Computed values

SnZr2 in I4/mcm, V_Zr[0] center, 24-atom simulation cell, Zr-rich chemical potentials by PBEsol -> E_f 3.13 eV
Pt4Ru in I4/m, H_i[0] center, 30-atom simulation cell, Pt-rich chemical potentials by r2SCAN -> E_f 0.65 eV
Al5Ni2TaTi2 in P4/mbm, Ta_Ni[0] center, 40-site supercell, all Δμ = 0 relative to the elemental phases by MS-B86bl (remark: doubtful: it includes the strain energy of another functional's geometry) -> E_f 2.84 eV
Pb7S3Se4 in Cm, Pb_i[0] center, 42-site supercell, all Δμ = 0 relative to the elemental phases by r2SCAN -> E_f 2.78 eV
TiZr2S4Se2 in Cm, V_S[0] center (site 4 of 4), 36-site supercell, all Δμ = 0 relative to the elemental phases by r2SCAN (remark: doubtful: it includes the strain energy of another functional's geometry) -> E_f 3.07 eV
HfGe2Si3N8 in R-3m, Si_Ge[0] center, 28-site supercell, all Δμ = 0 relative to the elemental phases by MACE-MPA-0 (machine-learned potential) -> E_f -1.84 eV
MnTa3Mg4N8 in R-3m, Mg_Ta[0] center, 32-site supercell, all Δμ = 0 relative to the elemental phases by HSE06 (remark: doubtful: it includes the strain energy of another functional's geometry) -> E_f 1.08 eV
Ga4B2As5Sb in P3m1, V_B[0] center (site 1 of 2), 36-site supercell, all Δμ = 0 relative to the elemental phases by PBEsol -> E_f 0.52 eV